Relaxed structures from a DFT study of these cases:
- an N vacancy with added H near the interface of Al2O3 on GaN(0001)
- an N vacancy near the interface of Al2O3 on GaN(0001)

They can include metastable forms and reference structures, such as a clean host or a free molecule. Learned potentials proposed many of the starting structures, and made any amorphous part.

A periodic cell (Al52Ga75H5N74O79, charge +2), relaxed in r2SCAN:
285
Lattice="11.4785 0 0 -0.4415 11.47 0 -0.3313 -0.3754 23.6772" pbc="T T T"
N 7.852 5.493 0.041
N 0.791 10.085 0.043
N 8.734 2.454 0.113
N 2.524 4 0.071
N 10.945 4.781 0.121
N 6.535 0.169 0.235
N 0.332 1.682 0.19
N 4.748 6.261 0.168
N 6.957 8.552 0.155
N 3.901 9.364 0.187
N 1.68 7.059 0.256
N 10.036 7.83 0.3
N 9.151 10.89 0.289
Ga 5.155 1.479 0.663
Ga 2.156 2.187 0.679
Ga 7.348 3.733 0.664
Ga 4.312 4.463 0.73
Ga 2.542 10.623 0.736
Ga 8.294 0.73 0.845
Ga 10.469 3.002 0.753
Ga 1.22 5.233 0.774
Ga 9.566 5.999 0.785
Ga 6.553 6.748 0.764
Ga 3.486 7.573 0.797
Ga 0.334 8.357 0.818
Ga 5.664 9.826 0.82
Ga 10.962 11.333 0.791
Ga 8.674 9.087 0.877
N 5.181 1.436 2.668
N 2.109 2.189 2.666
N 10.498 2.963 2.72
N 7.395 3.723 2.676
N 4.313 4.486 2.706
N 1.227 5.25 2.74
N 9.605 6.007 2.747
N 6.532 6.785 2.733
N 3.447 7.563 2.743
N 2.535 10.616 2.716
N 10.951 11.371 2.746
N 8.283 0.688 2.781
N 0.347 8.326 2.768
N 8.716 9.092 2.807
N 5.643 9.852 2.766
Ga 3.431 0.929 3.331
Ga 0.352 1.692 3.345
Ga 5.642 3.207 3.318
Ga 2.564 3.956 3.305
Ga 10.926 4.741 3.337
Ga 7.832 5.491 3.347
Ga 4.767 6.269 3.339
Ga 1.686 7.045 3.319
Ga 6.504 0.18 3.36
Ga 8.72 2.478 3.36
Ga 10.041 7.797 3.356
Ga 6.951 8.567 3.396
Ga 3.868 9.355 3.363
Ga 0.791 10.11 3.389
Ga 9.174 10.883 3.388
N 6.514 0.175 5.32
N 3.415 0.928 5.31
N 0.347 1.689 5.321
N 8.741 2.466 5.33
N 5.644 3.216 5.29
N 2.56 3.961 5.304
N 10.941 4.743 5.342
N 7.849 5.507 5.311
N 4.764 6.284 5.303
N 1.686 7.028 5.292
N 10.041 7.791 5.318
N 6.964 8.588 5.349
N 3.855 9.35 5.332
N 9.184 10.879 5.349
N 0.772 10.079 5.362
Ga 1.244 5.245 5.741
Ga 5.186 1.442 5.934
Ga 7.404 3.731 5.943
Ga 4.335 4.498 5.912
Ga 9.597 6.02 5.949
Ga 6.535 6.794 5.936
Ga 3.447 7.556 5.939
Ga 0.328 8.27 5.879
Ga 11.385 -0.091 5.974
Ga 8.282 0.675 5.955
Ga 2.1 2.189 5.968
Ga 10.502 2.951 5.963
Ga 8.741 9.092 5.962
Ga 5.628 9.864 5.955
Ga 2.534 10.622 5.959
N 0.37 8.007 7.839
N 8.286 0.665 7.915
N 5.18 1.456 7.887
N 2.082 2.248 7.941
N 10.509 2.986 7.936
N 7.413 3.744 7.9
N 4.315 4.518 7.86
N 9.612 6.032 7.911
N 6.551 6.821 7.885
N 3.389 7.532 7.893
N 8.785 9.097 7.923
N 5.606 9.867 7.908
N 2.519 10.648 7.932
N -0.101 -0.037 7.951
H 1.05 8.73 8.077
Ga 5.639 3.235 8.508
Ga 4.787 6.305 8.485
Ga 1.725 6.719 8.55
Ga 6.977 8.622 8.518
Ga 6.499 0.19 8.557
Ga 3.455 0.985 8.593
Ga 8.707 2.441 8.553
Ga 2.589 4.013 8.56
Ga 7.821 5.529 8.567
Ga 10.042 7.791 8.613
Ga 3.839 9.336 8.554
Ga 9.173 10.886 8.601
Ga 0.329 1.747 8.653
Ga 10.764 4.73 8.664
Ga 0.836 10.491 8.797
N 5.63 3.253 10.427
N 4.787 6.319 10.403
N 6.989 8.671 10.445
N 6.478 0.246 10.499
N 3.392 0.921 10.538
N 8.737 2.451 10.482
N 2.6 3.974 10.508
N 7.817 5.537 10.522
N 1.693 6.994 10.526
N 10.069 7.759 10.541
N 3.84 9.365 10.481
N 9.214 10.891 10.541
N 0.34 1.638 10.636
N 10.868 4.74 10.581
N 0.795 10.038 10.621
Ga 1.225 5.199 11.045
Ga 7.389 3.722 11.062
Ga 4.389 4.56 11.081
Ga 6.51 6.876 11.084
Ga 3.487 7.573 11.084
Ga 8.763 9.116 11.117
Ga 5.627 9.92 11.071
Ga 8.261 0.669 11.194
Ga 5.15 1.521 11.178
Ga 2.124 2.207 11.226
Ga 10.459 2.911 11.19
Ga 0.341 8.21 11.247
Ga 9.519 6.037 11.315
Ga 2.566 10.607 11.256
Ga -0.546 11.287 11.373
H 8.297 0.604 12.724
O 6.589 7.401 12.837
O 4.779 1.936 12.94
O 7.312 3.363 12.871
O 4.779 4.78 12.912
O 1.094 5.027 12.854
O 3.883 7.511 12.878
O 9.082 8.96 12.93
O 5.316 10.014 12.876
O 1.831 2.454 13.044
O 10.387 3.006 13.098
O 9.036 6.134 13.146
O 0.237 7.843 13.137
O -0.252 10.717 13.126
O 2.549 10.825 13.106
Al 8.141 7.68 13.691
Al 5.6 3.302 13.757
Al 0.504 3.596 13.823
Al 5.295 8.403 13.819
Al 8.705 2.909 13.917
Al 4.042 6.075 13.915
Al 0.847 6.387 13.96
Al 4.158 10.921 13.966
Al 10.566 9.197 14.108
Al 1.136 11.121 14.355
Al 2.849 2.386 14.525
O 8.661 1.327 14.753
O -0.274 5.231 14.844
O 2.446 6.192 14.751
Al 9.351 5.743 14.94
O 6.965 8.639 14.856
O 5.548 0.491 15.018
O 4.129 3.584 14.991
O 4.259 9.439 14.98
O 5.087 6.873 15.058
O 9.649 7.636 15.102
O 3.068 0.72 15.201
O 0.435 0.766 15.228
O 6.675 2.983 15.216
O 8.976 4.032 15.194
O 0.699 9.58 15.231
O 9.438 10.259 15.231
Al 10.154 0.515 15.399
O 1.378 3.131 15.354
Al 7.037 1.18 15.607
O 7.534 5.962 15.654
Al 7.954 9.658 15.956
Al 6.5 7.333 16.137
Al 7.453 4.239 16.292
Al 4.514 0.853 16.513
Al 2.453 6.52 16.494
O 7.254 11.11 16.576
Al 0.634 2.012 16.662
Al 4.325 3.967 16.725
Al -0.126 5.133 16.657
Al 4.088 9.184 16.674
O 10.322 1.524 16.833
O 0.746 6.628 16.814
O 2.627 8.229 16.846
Al 0.961 9.006 16.889
O 9.744 5.843 16.964
Al 9.601 7.625 17.045
O 7.956 8.283 17.087
O 6.154 1.466 17.216
O 3.8 2.369 17.274
O 5.906 4.535 17.355
O 3.196 5.213 17.407
O 5.333 8.066 17.357
O 10.739 8.919 17.442
O 0.082 3.627 17.516
O 3.99 10.773 17.474
O 8.492 3.845 17.776
Al 9.508 2.464 18.048
Al 7.128 0.376 18.096
O 1.515 1.414 18.141
O 1.539 9.833 18.463
Al 9.051 5.374 18.711
O 8.48 1.188 18.776
Al 3.277 2.314 18.965
O 9.679 7.221 19.012
Al 5.067 7.682 19.07
Al 10.271 9.332 19.121
Al 1.535 -0.031 19.197
Al 5.878 4.639 19.188
O 5.903 10.799 19.268
O -0.632 11.044 19.303
Al 0.309 3.484 19.385
O 2.139 3.681 19.385
Al 2.913 5.33 19.379
O 4.634 6.013 19.414
O 1.646 6.646 19.436
O 3.741 8.817 19.438
O 8.681 10.134 19.376
Al 4.092 10.656 19.376
O 10.549 2.221 19.488
O 10.692 4.968 19.468
O 3.388 0.598 19.606
Al 9.863 0.517 19.691
O 4.803 3.266 19.661
O 7.517 5.213 19.707
Al 1.933 8.449 19.652
Al -0.215 6.678 19.837
O 6.494 8.097 19.944
Al 7.111 9.69 19.875
O 0.098 8.512 20.089
O 1.576 -0.29 21.139
O 6.723 2.074 21.346
O 0.522 3.619 21.316
O 3.027 5.154 21.308
O 3.976 10.623 21.335
O 9.328 0.639 21.423
Al 5.231 2.933 21.536
O 5.792 4.764 21.535
O 2.03 8.637 21.477
O 3.403 2.284 21.556
O 8.947 3.857 21.583
Al 7.587 5.13 21.64
O 10.778 6.324 21.575
O 7.235 9.76 21.647
Al 3.159 0.455 21.67
O 8.012 6.917 21.734
O 4.825 7.64 21.749
Al 2.229 3.643 21.842
O 10.021 9.265 21.758
Al 0.469 9.587 21.764
Al 8.337 2.132 21.897
Al 10.594 4.519 21.904
Al 6.624 8.069 21.887
Al 4.472 5.895 21.979
Al 3.658 9 22.003
Al 9.616 7.53 22.147
Al 8.759 10.482 22.142
H -0.025 1.283 22.845
H 6.239 -0.237 22.89
H 1.345 6.712 22.912
N 3.088 0.505 23.653
N 5.258 2.857 23.653

A periodic cell (Al52Ga75H5N74O79, charge +2), relaxed in r2SCAN:
285
Lattice="11.4785 0 0 -0.4415 11.47 0 -0.3313 -0.3754 23.6772" pbc="T T T"
N 7.858 5.488 0.046
N 0.794 10.078 0.04
N 8.737 2.451 0.115
N 2.525 3.998 0.074
N 10.951 4.777 0.132
N 6.538 0.165 0.231
N 0.333 1.678 0.189
N 4.75 6.257 0.173
N 6.962 8.546 0.154
N 3.905 9.356 0.184
N 1.682 7.053 0.26
N 10.041 7.824 0.298
N 9.153 10.885 0.284
Ga 5.159 1.475 0.66
Ga 2.158 2.182 0.677
Ga 7.351 3.73 0.668
Ga 4.316 4.458 0.731
Ga 2.545 10.616 0.731
Ga 8.297 0.724 0.844
Ga 10.471 2.997 0.757
Ga 1.225 5.231 0.787
Ga 9.569 5.997 0.793
Ga 6.557 6.744 0.765
Ga 3.486 7.567 0.802
Ga 0.337 8.351 0.821
Ga 5.669 9.822 0.814
Ga 10.964 11.326 0.787
Ga 8.681 9.08 0.877
N 5.186 1.433 2.663
N 2.109 2.182 2.666
N 10.498 2.958 2.723
N 7.396 3.72 2.682
N 4.314 4.481 2.711
N 6.534 6.779 2.735
N 2.539 10.606 2.705
N 10.951 11.362 2.738
N 8.287 0.684 2.779
N 1.23 5.252 2.761
N 9.609 6.007 2.758
N 3.443 7.556 2.751
N 0.35 8.322 2.768
N 8.724 9.082 2.808
N 5.65 9.848 2.759
Ga 3.438 0.915 3.318
Ga 0.348 1.68 3.339
Ga 5.643 3.202 3.323
Ga 2.566 3.947 3.304
Ga 10.925 4.734 3.344
Ga 4.768 6.266 3.339
Ga 1.681 7.055 3.347
Ga 6.508 0.176 3.356
Ga 8.72 2.473 3.364
Ga 7.836 5.487 3.353
Ga 10.053 7.796 3.378
Ga 6.957 8.563 3.393
Ga 3.876 9.351 3.354
Ga 0.794 10.105 3.388
Ga 9.175 10.874 3.386
N 6.516 0.174 5.315
N 3.426 0.909 5.289
N 0.34 1.674 5.312
N 8.738 2.462 5.336
N 5.637 3.214 5.301
N 2.559 3.945 5.316
N 7.853 5.501 5.319
N 4.764 6.282 5.305
N 1.674 7.039 5.341
N 10.061 7.79 5.343
N 6.968 8.581 5.343
N 3.872 9.342 5.316
N 0.78 10.085 5.344
N 9.178 10.868 5.343
N 10.942 4.732 5.353
Ga 1.244 5.241 5.72
Ga 5.183 1.432 5.937
Ga 2.102 2.155 5.917
Ga 4.333 4.5 5.913
Ga 6.541 6.792 5.93
Ga 3.454 7.563 5.934
Ga 5.639 9.864 5.949
Ga 8.283 0.666 5.954
Ga 10.504 2.935 5.966
Ga 7.399 3.725 5.954
Ga 9.605 6.017 5.957
Ga 0.333 8.31 5.974
Ga 8.742 9.081 5.968
Ga 2.544 10.601 5.955
Ga 10.938 11.361 5.979
N 8.285 0.654 7.915
N 5.153 1.442 7.891
N 2.039 1.984 7.883
N 10.514 2.934 7.942
N 7.378 3.732 7.914
N 4.288 4.553 7.866
N 9.616 6.005 7.921
N 6.57 6.826 7.883
N 3.446 7.57 7.893
N 0.337 8.273 7.937
N 8.769 9.071 7.924
N 5.637 9.881 7.903
N 2.524 10.562 7.909
N -0.54 11.335 7.94
H 2.441 2.779 8.366
Ga 5.58 3.224 8.521
Ga 4.83 6.343 8.495
Ga 6.986 8.628 8.529
Ga 3.888 9.361 8.549
Ga 6.504 0.201 8.566
Ga 3.459 0.812 8.59
Ga 8.686 2.424 8.553
Ga 2.507 4.677 8.574
Ga 7.811 5.518 8.573
Ga 1.712 7.177 8.635
Ga 10.052 7.78 8.613
Ga 0.775 10.072 8.621
Ga 9.175 10.855 8.59
Ga 0.28 1.603 8.659
Ga 10.687 4.664 8.694
N 5.603 3.254 10.439
N 2.568 4.038 10.43
N 4.778 6.336 10.409
N 6.465 0.264 10.514
N 3.381 0.925 10.525
N 8.728 2.453 10.482
N 7.802 5.534 10.528
N 6.976 8.676 10.457
N 3.845 9.383 10.479
N 9.203 10.886 10.534
N 0.321 1.628 10.62
N 10.852 4.737 10.59
N 1.689 7.048 10.581
N 10.057 7.749 10.555
N 0.785 10.015 10.575
Ga 2.102 2.23 11.145
Ga 7.373 3.717 11.058
Ga 4.374 4.572 11.076
Ga 1.191 5.241 11.052
Ga 6.506 6.882 11.099
Ga 3.502 7.607 11.116
Ga 8.755 9.114 11.122
Ga 5.621 9.935 11.09
Ga 8.261 0.665 11.196
Ga 5.116 1.526 11.195
Ga 10.454 2.897 11.195
Ga 2.52 10.606 11.222
Ga 9.502 6.041 11.326
Ga 0.311 8.254 11.296
Ga -0.527 11.257 11.326
H 8.302 0.61 12.726
O 7.303 3.351 12.868
O 4.782 4.8 12.9
O 1.094 5.048 12.853
O 6.585 7.4 12.851
O 3.889 7.525 12.9
O 9.072 8.958 12.937
O 5.307 10.025 12.891
O 4.699 1.989 12.962
O 1.847 2.487 12.966
O 10.396 3.007 13.098
O -0.254 10.695 13.104
O 2.536 10.805 13.081
O 9.031 6.128 13.157
O 0.217 7.84 13.166
Al 8.139 7.676 13.704
Al 5.607 3.326 13.762
Al 0.533 3.589 13.806
Al 5.298 8.418 13.835
Al 8.71 2.91 13.916
Al 4.05 6.079 13.924
Al 0.847 6.391 13.98
Al 4.125 10.925 13.982
Al 10.559 9.196 14.112
Al 1.132 11.096 14.332
Al 2.927 2.367 14.41
O 8.674 1.328 14.752
O 2.453 6.192 14.754
O -0.261 5.226 14.856
O 6.963 8.642 14.866
O 5.567 0.496 14.999
O 4.146 3.609 14.98
Al 9.358 5.743 14.95
O 4.254 9.445 14.993
O 3.11 0.702 15.147
O 5.087 6.875 15.075
O 9.636 7.637 15.11
O 0.456 0.752 15.211
O 6.683 2.983 15.213
O 8.973 4.036 15.19
O 0.698 9.565 15.23
O 9.444 10.265 15.233
O 1.438 3.096 15.297
Al 10.175 0.522 15.39
Al 7.05 1.178 15.6
O 7.536 5.965 15.669
Al 7.961 9.66 15.956
Al 6.502 7.338 16.149
Al 7.453 4.239 16.292
Al 4.53 0.858 16.5
Al 2.471 6.529 16.491
Al 0.68 2.025 16.628
O 7.257 11.109 16.573
Al 4.32 3.968 16.717
Al -0.107 5.161 16.665
Al 4.095 9.193 16.688
O 10.355 1.559 16.805
O 0.751 6.679 16.785
O 2.645 8.23 16.855
Al 0.955 8.962 16.88
O 9.755 5.845 16.963
Al 9.591 7.625 17.056
O 7.953 8.292 17.097
O 6.165 1.468 17.208
O 3.81 2.366 17.263
O 5.904 4.53 17.353
O 3.19 5.212 17.406
O 5.338 8.073 17.368
O 10.731 8.918 17.443
O 0.158 3.651 17.491
O 4 10.785 17.477
O 8.502 3.842 17.77
Al 9.511 2.455 18.029
Al 7.132 0.373 18.091
O 1.536 1.41 18.124
O 1.535 9.82 18.455
Al 9.056 5.368 18.71
O 8.495 1.179 18.759
Al 3.281 2.306 18.952
O 9.674 7.211 19.013
Al 5.069 7.681 19.077
Al 10.281 9.342 19.119
Al 1.546 -0.037 19.181
Al 5.88 4.632 19.185
O 5.912 10.799 19.269
O -0.623 11.052 19.294
Al 0.323 3.487 19.366
O 2.153 3.674 19.394
O 10.707 4.968 19.444
Al 2.917 5.328 19.38
O 4.637 6.009 19.411
O 1.647 6.642 19.427
O 3.745 8.819 19.441
O 8.691 10.135 19.386
Al 4.102 10.658 19.381
O 10.56 2.228 19.464
O 3.392 0.595 19.607
Al 1.936 8.447 19.648
Al 9.874 0.523 19.689
O 4.809 3.258 19.66
O 7.521 5.202 19.706
Al -0.216 6.675 19.835
O 6.501 8.094 19.946
Al 7.119 9.686 19.874
O 0.098 8.507 20.087
O 1.581 -0.298 21.134
O 6.729 2.073 21.345
O 0.525 3.617 21.312
O 3.029 5.156 21.31
O 3.98 10.62 21.337
O 9.337 0.642 21.42
Al 5.235 2.929 21.534
O 5.795 4.761 21.538
O 2.033 8.63 21.473
O 3.409 2.281 21.563
O 8.956 3.854 21.585
Al 7.591 5.125 21.64
O 10.777 6.313 21.571
O 7.239 9.758 21.646
Al 3.16 0.452 21.668
O 8.015 6.911 21.734
O 4.83 7.634 21.747
Al 2.232 3.64 21.839
O 10.025 9.26 21.758
Al 0.473 9.582 21.763
Al 8.342 2.131 21.9
Al 10.602 4.512 21.917
Al 6.63 8.065 21.886
Al 4.475 5.891 21.984
Al 3.661 8.995 22
Al 9.62 7.524 22.145
Al 8.764 10.48 22.137
H -0.025 1.282 22.845
H 6.244 -0.24 22.886
H 1.348 6.701 22.916
N 3.091 0.501 23.652
N 5.263 2.855 23.654

A periodic cell (Al52Ga75H5N74O79, charge +2), relaxed in r2SCAN:
285
Lattice="11.4785 0 0 -0.4415 11.47 0 -0.3313 -0.3754 23.6772" pbc="T T T"
N 7.848 5.501 0.038
N 0.787 10.088 0.037
N 8.728 2.459 0.11
N 2.518 4.006 0.077
N 10.942 4.788 0.124
N 6.527 0.172 0.226
N 0.327 1.689 0.19
N 4.74 6.266 0.169
N 6.955 8.556 0.151
N 3.896 9.366 0.186
N 1.675 7.065 0.253
N 10.035 7.836 0.293
N 9.147 10.89 0.281
Ga 5.15 1.485 0.659
Ga 2.153 2.193 0.68
Ga 10.463 3.009 0.748
Ga 7.34 3.742 0.653
Ga 4.305 4.47 0.735
Ga 2.538 10.627 0.732
Ga 8.288 0.728 0.83
Ga 1.217 5.245 0.779
Ga 9.561 6.01 0.783
Ga 6.545 6.753 0.761
Ga 3.476 7.576 0.803
Ga 0.332 8.361 0.82
Ga 5.66 9.828 0.814
Ga 10.958 11.335 0.781
Ga 8.673 9.087 0.874
N 5.176 1.443 2.663
N 2.104 2.2 2.668
N 10.489 2.972 2.723
N 7.379 3.737 2.667
N 4.297 4.493 2.713
N 1.221 5.267 2.744
N 9.598 6.024 2.745
N 6.52 6.791 2.73
N 2.532 10.622 2.709
N 10.946 11.373 2.734
N 8.275 0.686 2.767
N 3.431 7.565 2.752
N 0.344 8.334 2.766
N 8.714 9.094 2.805
N 5.638 9.855 2.759
Ga 3.426 0.932 3.327
Ga 0.349 1.689 3.326
Ga 8.694 2.48 3.317
Ga 5.627 3.215 3.315
Ga 2.546 3.97 3.319
Ga 10.923 4.762 3.324
Ga 7.827 5.504 3.342
Ga 4.756 6.276 3.343
Ga 6.495 0.182 3.35
Ga 1.669 7.059 3.355
Ga 10.048 7.811 3.373
Ga 6.947 8.571 3.391
Ga 3.862 9.36 3.358
Ga 0.789 10.115 3.391
Ga 9.171 10.884 3.379
N 6.505 0.177 5.31
N 3.412 0.934 5.303
N 0.33 1.695 5.313
N 8.691 2.46 5.298
N 5.627 3.225 5.29
N 2.532 3.972 5.322
N 10.925 4.755 5.328
N 7.845 5.518 5.307
N 4.751 6.288 5.308
N 1.657 7.047 5.34
N 10.057 7.809 5.334
N 6.96 8.587 5.342
N 3.856 9.351 5.321
N 0.776 10.105 5.347
N 9.182 10.881 5.339
Ga 10.442 2.954 5.796
Ga 1.221 5.263 5.816
Ga 8.273 0.661 5.934
Ga 5.18 1.444 5.934
Ga 7.383 3.749 5.926
Ga 4.314 4.504 5.913
Ga 6.525 6.798 5.938
Ga 3.436 7.566 5.943
Ga 5.626 9.863 5.946
Ga 11.381 -0.091 5.986
Ga 2.098 2.182 5.958
Ga 9.594 6.041 5.954
Ga 0.329 8.326 5.978
Ga 8.735 9.092 5.96
Ga 2.539 10.623 5.967
H 0.131 3.098 7.49
N 8.315 0.671 7.894
N 5.18 1.453 7.886
N 2.067 2.212 7.943
N 10.677 3.024 7.918
N 7.439 3.744 7.883
N 4.3 4.513 7.864
N 9.621 6.037 7.911
N 6.546 6.807 7.887
N 3.411 7.552 7.897
N 0.35 8.283 7.937
N 8.762 9.091 7.915
N 5.63 9.875 7.897
N 2.53 10.631 7.922
N -0.069 -0.122 7.955
Ga 6.512 0.191 8.547
Ga 8.677 2.426 8.538
Ga 5.641 3.23 8.5
Ga 4.777 6.303 8.494
Ga 6.977 8.614 8.516
Ga 3.863 9.363 8.543
Ga 3.443 0.924 8.589
Ga 2.604 3.958 8.583
Ga 7.846 5.536 8.567
Ga 1.678 7.05 8.598
Ga 10.057 7.811 8.598
Ga 0.808 10.053 8.628
Ga 9.194 10.862 8.588
Ga 10.922 4.867 8.657
Ga 0.415 1.532 8.763
N 8.783 2.469 10.437
N 5.652 3.258 10.415
N 4.795 6.321 10.408
N 6.996 8.668 10.442
N 6.511 0.252 10.488
N 3.412 0.926 10.534
N 2.613 3.975 10.515
N 7.832 5.539 10.518
N 10.077 7.757 10.543
N 3.862 9.377 10.474
N 9.229 10.885 10.528
N 10.898 4.758 10.581
N 1.709 7.024 10.558
N 0.81 10.011 10.584
N 0.366 1.618 10.686
Ga 7.412 3.728 11.05
Ga 1.251 5.222 11.045
Ga 4.41 4.563 11.082
Ga 6.522 6.876 11.082
Ga 3.511 7.592 11.094
Ga 8.772 9.109 11.11
Ga 5.644 9.926 11.067
Ga 8.299 0.673 11.17
Ga 5.173 1.519 11.162
Ga 10.496 2.93 11.172
Ga 2.549 10.608 11.222
Ga 2.159 2.203 11.257
Ga 9.535 6.043 11.313
Ga 0.342 8.235 11.279
Ga -0.509 11.24 11.345
H 8.35 0.679 12.7
O 6.597 7.397 12.835
O 4.814 1.934 12.918
O 7.333 3.361 12.854
O 4.789 4.78 12.913
O 1.116 5.039 12.855
O 3.893 7.51 12.886
O 9.084 8.963 12.927
O 5.338 10.01 12.873
O 1.845 2.474 13.065
O 10.396 3.018 13.079
O 9.04 6.133 13.143
O -0.241 10.7 13.114
O 2.558 10.84 13.089
O 0.236 7.847 13.163
Al 5.608 3.3 13.747
Al 8.149 7.68 13.688
Al 0.503 3.613 13.823
Al 5.306 8.396 13.819
Al 8.719 2.904 13.903
Al 4.045 6.071 13.922
Al 4.168 10.91 13.945
Al 0.853 6.389 13.97
Al 10.572 9.197 14.105
Al 1.141 11.134 14.336
Al 2.829 2.404 14.565
O 8.661 1.323 14.744
O -0.277 5.224 14.832
O 2.451 6.197 14.763
Al 9.349 5.739 14.934
O 6.971 8.634 14.857
O 5.539 0.488 15.008
O 4.129 3.589 14.989
O 4.258 9.434 14.972
O 5.097 6.869 15.058
O 9.656 7.631 15.102
O 3.05 0.734 15.212
O 0.424 0.783 15.195
O 6.676 2.981 15.205
O 8.985 4.021 15.189
O 0.71 9.609 15.236
O 9.442 10.25 15.229
Al 10.149 0.506 15.387
O 1.357 3.15 15.376
Al 7.033 1.175 15.595
O 7.538 5.953 15.646
Al 7.958 9.652 15.958
Al 6.508 7.326 16.137
Al 7.461 4.231 16.288
Al 4.508 0.848 16.505
Al 2.44 6.51 16.509
Al -0.14 5.091 16.646
O 7.252 11.107 16.569
Al 0.618 1.991 16.658
Al 4.337 3.968 16.724
Al 4.081 9.175 16.665
O 10.319 1.474 16.844
O 0.746 6.557 16.844
O 2.607 8.228 16.848
Al 0.974 9.069 16.896
O 9.74 5.833 16.958
Al 9.617 7.617 17.037
O 7.967 8.275 17.086
O 6.149 1.462 17.204
O 3.801 2.371 17.267
O 5.916 4.533 17.354
O 3.213 5.212 17.412
O 5.331 8.064 17.352
O 10.758 8.913 17.44
O 0.018 3.585 17.521
O 3.982 10.767 17.464
O 8.496 3.835 17.774
Al 9.534 2.466 18.041
Al 7.132 0.382 18.089
O 1.513 1.407 18.132
O 1.549 9.852 18.473
Al 9.052 5.37 18.704
O 8.481 1.196 18.771
Al 3.271 2.317 18.955
O 9.687 7.221 19.004
Al 5.066 7.683 19.066
Al 10.267 9.323 19.119
Al 1.529 -0.023 19.208
Al 5.88 4.641 19.186
O 5.899 10.805 19.259
O -0.635 11.036 19.306
Al 0.301 3.479 19.394
O 2.127 3.682 19.369
Al 2.917 5.326 19.377
O 4.638 6.015 19.417
O 1.656 6.646 19.443
O 3.741 8.818 19.434
O 8.676 10.132 19.367
Al 4.087 10.658 19.367
O 10.552 2.209 19.503
O 10.693 4.966 19.468
O 3.388 0.606 19.605
Al 9.856 0.511 19.686
O 4.794 3.274 19.657
O 7.519 5.213 19.704
Al 1.936 8.449 19.652
Al -0.207 6.676 19.828
O 6.493 8.1 19.94
Al 7.105 9.695 19.869
O 0.103 8.511 20.084
O 1.573 -0.282 21.14
O 6.717 2.083 21.345
O 0.522 3.622 21.32
O 3.029 5.149 21.306
O 3.973 10.626 21.332
O 9.319 0.637 21.419
Al 5.225 2.941 21.532
O 5.791 4.769 21.534
O 2.03 8.644 21.475
O 3.399 2.29 21.558
O 8.947 3.861 21.583
Al 7.587 5.134 21.636
O 10.78 6.327 21.57
O 7.23 9.763 21.641
Al 3.158 0.46 21.667
O 8.012 6.92 21.729
O 4.823 7.643 21.748
O 10.018 9.267 21.747
Al 0.467 9.591 21.759
Al 8.335 2.135 21.89
Al 2.226 3.646 21.852
Al 10.594 4.524 21.905
Al 6.623 8.071 21.881
Al 4.469 5.899 21.977
Al 3.657 9.004 22.002
Al 9.617 7.532 22.139
Al 8.755 10.481 22.135
H -0.028 1.293 22.845
H 6.227 -0.234 22.881
H 1.341 6.719 22.909
N 3.084 0.511 23.652
N 5.25 2.865 23.652
